Task: estimate the PBEsol result for the band of the bend of OH bonded to Hf and Si (mixed with the wag of NH2 bonded to Hf and N; one mode per cell) at the reacting site after the step O-HfCl3* + N2H4 → O-HfCl2(NHNH2)* + HCl (earlier: HfCl4 binds at O-H and loses Cl as HCl) on α-cristobalite SiO2(101) with a single-silanol density of 4.9 nm⁻² (cell area 1.6 nm²) (remark: not checked against measurements; another conformer than in r2SCAN+rVV10; the product may have lower forms; rough, from few k-points).
Answer: infrared intensity (per cell, summed over both in-plane directions) 2.1 km/mol